DFT results

crystal; space group; system; theory; remark; result
diamond cubic Si; Fd-3m; Sb on Si's site next to a vacancy of Si, net spin 0 μB at charge +1 and 1 μB at charge 0; DFT-r2SCAN; the spin is unsure; "configuration coordinate displacement ΔQ for the +1/0 transition 1.44 amu^½ Å; largest shift in atomic position between the relaxed +1 and 0 charge states 0.10 Å"
monoclinic hafnium oxide; P2_1/c, #14; substitutional strontium on the hafnium site, spin magnetic moments of 2 and 1 μB in charge states +2 and +1, respectively, metastable in charge state +1; DFT-r2SCAN; one charge would lose its carrier to a band; "configuration coordinate displacement ΔQ for the +2/+1 transition 2.76 amu^½ Å; largest shift in atomic position between the relaxed +2 and +1 charge states 0.30 Å"
β-silicon nitride; -; nitrogen-site vacancy next to substitutional germanium on the silicon site, N site surrounded by 3 Si atoms averaging 1.74 Å away, m_tot(q = +1) = 0 μB, m_tot(q = 0) = 1 μB, q = 0 not in its ground-state configuration; HISS; -; "configuration coordinate displacement ΔQ for the +1/0 transition 2.03 amu^½ Å; largest shift in atomic position between the relaxed +1 and 0 charge states 0.16 Å"
low quartz (silica); -; native oxygen interstitial next to a hydrogen interstitial, spin magnetic moments of 0 and 1 μB in charge states +1 and 0, respectively, metastable in charge state 0; DFT-r2SCAN; -; "configuration coordinate displacement ΔQ for the +1/0 transition 4.71 amu^½ Å; largest shift in atomic position between the relaxed +1 and 0 charge states 0.65 Å"